First-principles data

ScInAl4N6 in Cm, (001) in-plane biaxial strain of -3%
functional: CHGNet 0.3.0+D3(BJ) (machine-learned potential)
energy relative to the unstrained cell: 18.93 meV/atom
mean in-plane stress, positive in tension: -8.584 GPa

La3YO6 in Pm, -0.5% biaxial strain in the (001) plane
functional: PBEsol
energy relative to the unstrained cell: 0.341 meV/atom
mean in-plane stress, positive in tension: -0.588 GPa